Q: What does LAK with a full core hole on r2SCAN geometries give for an O atom (neighbours In at 2.17 Å (which has 6 O), In at 2.18 Å (5 O), In at 2.19 Å (5 O), In at 2.24 Å (6 O)) in amorphous mixed oxide of indium, gallium and zinc in the atomic proportions 2:1:1 (defect-free, quenched sample 3, 1 eV broadening, energy scale calibrated to ZnO's measured peak) (remark: such values missed their lab check; a learned potential made the glass)?
A: The O K-edge XANES onset energy at σ = 0.25 Mb is 531.62 eV, the O K-edge XAS centroid (528–548 eV) is 538.28 eV, the energy of the 1st of 5 peaks in the oxygen K-edge X-ray absorption spectrum is 533.3 eV, the O K-edge NEXAFS peak energy (2nd peak out of 5) is 535.1 eV, the photon energy at the 3rd of 5 O K-edge absorption maxima is 538.1 eV and the position of the 4th of 5 absorption peaks at the O K edge is 543.3 eV.

Q: What does transition-state theory on r2SCAN+rVV10 give for the reaction Mo(CO)6 → Mo(CO)5* + CO* at a full inhibitor layer of C6H6 (bound by C6H6 → C6H5* + ½ H2; 2.6 per nm²), less one molecule per cell, on bare Mo(110) (1.54 nm² cell, gas at 10 Pa) (remark: not checked against measurements; no saddle was found; the product can fall back, so it assumes a further step that takes 1 s; the products lie above the transition state; with estimated vibrations)?
A: The log10 of the net rate per site in s⁻¹ at 150 °C, ignoring competing reactions is -1.5, the log10 of the net rate per site in s⁻¹ at 250 °C, ignoring competing reactions is -1.2 and the log10 of the net rate per site in s⁻¹ at 350 °C, ignoring competing reactions is -1.0.

Task: estimate the rev-vdW-DF2 result for CH₃CNCH₃* + O* -> CH₃NCCH₂* + OH* on Ru (101̄1).
Answer: d(C–H) at the transition state for the bond being cleaved 1.53 angstrom, dTS(H-O), forming bond 1.16 angstrom, transition-state imaginary-mode wavenumber with immobile slab atoms, sign dropped 1235 1/cm, q_ads(TS), net Bader charge -1.19 e and zero-point energy correction to the forward activation energy -0.14 eV

Q: What does rev-vdW-DF2 give for AlH(CH₃)₂* → AlH(CH₃)* + CH₃* on Al/Sc-terminated Al₃Sc(111)?
A: The d(Al–C) at the transition state for the bond being cleaved is 2.63 angstrom, the transition-state imaginary-mode wavenumber with immobile slab atoms, sign dropped is 152 1/cm, the q_ads(TS), net Bader charge is -0.93 e and the zero-point energy correction to the forward activation energy is 0.01 eV.

Q: What does r2SCAN give for an O atom (bonded to 1 In, 1 Ga and 2 Zn; 2.96 Å from the defect) at an O vacancy holding one H (charge +1; as H on metal; the missing O was bonded to 2 In, 1 Ga and 1 Zn; nearest metals Ga at 1.6 Å, Zn at 2.0 Å, In at 2.2 Å, In at 2.6 Å and Zn at 3.3 Å) in amorphous InGaZnO4 (cooled at 3 K/ps) (remark: such values missed their lab check; a learned potential made the glass)?
A: The electric quadrupole coupling constant C_Q of the O-17 nucleus is 2.03 MHz and the ηQ is 0.24.

Task: estimate the RPBE//rev-vdW-DF2 result for CH₃(ads) on Rh(111) with an initial acetylacetonate coverage of 1.3 per nm² (1.57 nm² cell, acac: acetylacetonate) (remark: the same calculation in rev-vdW-DF2 missed its lab check on clean surfaces).
Answer: ΔE_ads (negative for stable adsorption) -1.33 eV

Q: What does PBEsol give for the monoclinic (P21/c) phase of HfO₂ doped with Ce at 12.5% of cation sites in a planar arrangement filling adjacent cation layers in sequence, perpendicular to the polar phase's c axis (stress-free, Hf28Ce4O64 cell) (remark: not checked against measurements)?
A: The average ion-clamped dielectric constant ε∞ is 5.27.

Q: What does HSE06 + Boltzmann transport with a constant mean free path give for D023 TlPd₃ (r2SCAN structure) (remark: the same calculation in r2SCAN missed its lab check)?
A: The apparent carrier conc. n_Hall at 295 K (from magnitude of avg. RH) is 0.474 ×10²² cm⁻³ and the Hall mobility at 295 K divided by the mean free path in nm is 3.72 cm² V⁻¹ s⁻¹.

Q: What does HSE06 give for Mn on Mo's site beside a vacancy of Se in free-standing monolayer 2H-MoSe2 (remark: may be a broken-symmetry spin state; such sites, shapes and spins missed their lab check)?
A: The total magnetic moment (spin only) in charge state +1 is 2 μ_B, the total magnetic moment (spin only) in charge state -1 is 2 μ_B and the total magnetic moment (spin only) in charge state -2 is 3 μ_B.

Q: What does RPBE + Boltzmann transport with electron-phonon scattering give for PdAl₂ intermetallic in No. 225 (remark: the same calculation in r2SCAN missed its lab check on Hall coefficients for a constant mean free path)?
A: The ordinary low-field Hall coefficient RH at 295 K (negative for electrons) is 0.795 ×10⁻¹⁰ m³/C and the Hall mobility limited by electron-phonon scattering at T = 295 K is 12 cm² V⁻¹ s⁻¹.

Task: estimate the r2SCAN+rVV10//PBE0-D3(BJ) result for the gas-phase reaction BH2N(CH3)2 → BH2N(CH2)(CH3) + H (remark: not checked against measurements).
Answer: reaction enthalpy at 298 K 369.1 kJ/mol

Task: estimate the PBEsol result for Fe at a substitutional site in gold (remark: this method missed its lab check).
Answer: elastic dipole P, with Pij = P δij (positive for expansion of the host) -4.2 eV

Task: estimate the PBE0-D3(BJ)//ωB97X-D3(BJ) result for the gas-phase dissociative ionization e⁻ + Ti(SiH3)Cl3 → Ti(SiH3)Cl2⁺ (rearranged) + Cl + 2 e⁻ (remark: not checked against measurements).
Answer: thermodynamic threshold energy at 0 K 11.94 eV

Task: estimate the PBEsol result for klockmannite copper(II) selenide (r2SCAN structure).
Answer: average Fermi velocity 5.27 ×10⁵ m/s

Q: What does one-shot HSE06 on r2SCAN+rVV10 orbitals and geometries give for a free-standing (001) film of 2 cation layers cut from tetragonal (P42/nmc) Hf0.5Zr0.5O2 (indexed on a 3.6 × 3.6 × 5.2 Å cell, Hf and Zr in alternate planes, with 2 × (O replaced by 2 F) on each face per 26 Å² cell) (remark: not checked against measurements; the film left that phase as it relaxed, and what it became depends on the search; the k-mesh can miss a band edge)?
A: The ionisation potential averaged over the two faces is 8.85 eV, the electron affinity χ (two-surface average) is 2.70 eV and the calculated band-gap energy (counting any surface states) is 6.15 eV.

Q: What does HSE06 give for W migration by the interstitial mechanism in wurtzite AlN in P63mc (path: the lowest for long-range travel within one plane, charge +2) (remark: not checked against measurements)?
A: The Em is 2.12 eV and the migration volume ΔVm = ∂Em/∂P is 6.8 Å³.

Task: estimate the PBEsol + Boltzmann transport with a constant relaxation time result for La₃Pt₂ intermetallic in No. 148 (r2SCAN structure) (remark: the same calculation in r2SCAN missed its lab check on Hall coefficients for a constant mean free path; the mean Hall coefficient's sign depends on the scattering that is assumed).
Answer: low-field Hall coefficient R0 for H ∥ a at T = 295 K -1.16 ×10⁻¹⁰ m³/C, low-field ordinary Hall coefficient RH at 295 K for B ∥ c 6.20 ×10⁻¹⁰ m³/C and orientation-averaged normal Hall coefficient at 295 K (low field, negative for n-type conduction) 1.30 ×10⁻¹⁰ m³/C

Task: estimate the r2SCAN result for W at the Mo(110)/α-quartz SiO₂(0001) coincidence interface with O-terminated SiO₂ (one solute atom per 1.19 nm², matched at 17:6 surface cells, rotated by 4.7°, SiO2 strained by -0.9% and -4.3%) (remark: not checked against measurements; an idealized interface, with no sites tried inside the SiO2; the partner has distorted; the conductor would break within itself first; the fracture surfaces are metastable; the bare oxygen-rich face may have a lower form).
Answer: ΔE_seg (free surface) for a solute moving from a bulk Mo substitutional site onto the Mo fracture surface, negative if bound 0.00 eV

Task: estimate the r2SCAN+rVV10//rev-vdW-DF2 result for CCCC adspecies on the Al termination of RuAl(100) (remark: the same calculation in rev-vdW-DF2 missed its lab check).
Answer: E_form using CH₄ gas and H₂ gas as references 8.80 eV

Task: estimate the r2SCAN result for Ge-doped GaN (P63mc, 2.08% of Ga sites substituted, 9.2×10²⁰ cm⁻³) (periodic array of neutral dopants, at the undoped r2SCAN lattice) (remark: the same calculation in HSE06 missed its lab check).
Answer: SOC-induced change in the optical effective mass (undoped host, rigid-band approximation, same electron concentration) 0.0 %

Task: estimate the r2SCAN result for D513 Ni2Al3(11-20) under a thin melt-quenched Al2O3 layer (layer of 52 atoms per nm², mean of 2 samples, 135 Å² surface cell) (remark: a learned potential made the layer).
Answer: average adsorbate–substrate Al–Al bond length 2.73 angstrom, average Al–O bond length between deposited atoms and the substrate 1.88 angstrom and average Ni–Al bond length between deposited atoms and the substrate 2.51 angstrom

Task: estimate the r2SCAN result for a freestanding NW (wire axis ∥ [0001], D = 0.76 nm) of molybdenum phosphide in No. 187 (10 atoms per repeat, as Mo5P5, 300 K, current along the wire) (remark: not checked against measurements; magnetic here, unlike the bulk, perhaps spuriously; functionals differ widely on its moments; another spin state competes).
Answer: Sharvin conductance at a Fermi-level offset of -0.2 eV 4.17 G₀, Sharvin conductance at a Fermi-level offset of -0.1 eV 3.56 G₀, Sharvin conductance at a Fermi-level offset of +0.1 eV 2.59 G₀ and Sharvin conductance at a Fermi-level offset of +0.2 eV 2.64 G₀

Task: estimate the r2SCAN+rVV10 result for the reaction OH* + MeSO3H → O3SMe* + H2O (surface group's replacement) on hydroxylated α-Al2O3(0001), with 15.3 bridging OH per nm² (1.37 nm² cell).
Answer: Al-O bond length of the newly formed bond in the product 1.94 angstrom

Task: estimate the HSE06 at r2SCAN's lattice result for a P–H defect pair (P_Si–Hᵢ) in quartz (silica) in No. 154 (charge 0, C1 symmetry, local vibrational mode: the highest of 6, mainly a stretch of P-H).
Answer: wave number within the harmonic approximation 2467 1/cm

Task: estimate the HSE06 result for the (201)[010] STGB in rutile SnO₂ (remark: not checked against measurements; may depend on the cell's size).
Answer: GB energy 1.986 J/m2

Q: What does ωB97M-V//ωB97X-D3(BJ) give for the fragmentation of gas-phase AsH(NH₂)⁺ to NH₂⁺ and neutral AsH (remark: not checked against measurements)?
A: The energy change on dissociation at 0 K is 6.51 eV.

Q: What does r2SCAN give for C in an interstitial position in beta-gallium oxide in No. 12 (in the lowest form on its migration path) (remark: not checked against measurements)?
A: The V_rel (q = 0) is 13.2 Å³.

Task: estimate the r2SCAN result for Y in an interstitial position in silicon (net spin 1 μB at charge +2 and 2 μB at charge +1) (remark: the spin is unsure; such energies were too low in their lab check).
Answer: vertical optical emission energy, conduction band to defect, charge +2 before capture 0.40 eV, vertical photoionisation energy for electron release from charge state +1 0.51 eV, classical (Franck-Condon) emission energy for radiative hole capture at charge +1 0.27 eV and vertical optical ionization energy, hole to the valence band, initial charge state +2 0.37 eV

Q: What does r2SCAN give for In-doped wurtzite GaN with In on 16.7% of cation sites ((0001) film at +3% biaxial strain, one quasi-random Ga40In8N48 cell) (remark: not checked against measurements)?
A: The √(C33^D/ρ) is 7.23 km s⁻¹.

Q: What does r2SCAN on r2SCAN+rVV10 geometries give for the reaction Si-N + H2O → Si-OH + H-N of one molecule with one Si-N bond in vitreous Si₂N₂O (at one 1.75 Å bond picked as typical, with the attacked Si bonded to 4 N, and the leaving N to 3 Si at angles of 109° and 121° to the bond) (remark: barely checked against measurements; a learned potential made the glass; probably about 0.2 eV too low, to judge by coupled cluster on molecules; the attacked bond doesn't fully break)?
A: The TS energy (relative to the isolated molecule and bare glass) is 2.32 eV and the activation energy Ea from the lowest-energy pre-reaction state at the bond is 2.42 eV.

Q: What does transition-state theory on HSE06-D3(BJ)//r2SCAN+rVV10 give for the reaction WF6 → WF5* + F* at a full inhibitor layer of acetic acid (bound by AcOH + NH2* → C2H3O2* + NH3; 4.3 per nm²) on amorphous Si₃N₄ surface with 4.3 NH₂ nm⁻² and 4.3 NH nm⁻² (1.16 nm² cell, gas at 10 Pa) (remark: not checked against measurements; its edge-sharing tetrahedra may be unusually reactive; one patch of a glass that a learned potential made; the product can fall back, so it assumes a further step that takes 1 s; the slab has a lower form; with estimated vibrations)?
A: The log10 of the net rate per site in s⁻¹ at 250 °C, ignoring competing reactions is -5.4, the log10 of the net rate per site in s⁻¹ at 400 °C, ignoring competing reactions is -6.9 and the log10 of the net rate per site in s⁻¹ at 550 °C, ignoring competing reactions is -7.9.

Task: estimate the HSE06 result for Sc replacing La in A-lanthanum oxide (in its lowest form at each charge) (remark: not checked against measurements).
Answer: minimum principal component of the elastic dipole tensor for q = 0 (positive = expansive) -6.9 eV, second-largest principal component of the elastic dipole tensor for charge state 0 (positive if the defect expands the lattice) -6.9 eV and highest principal component of the elastic dipole tensor, P_max (charge state 0, positive for expansion of the host) -1.2 eV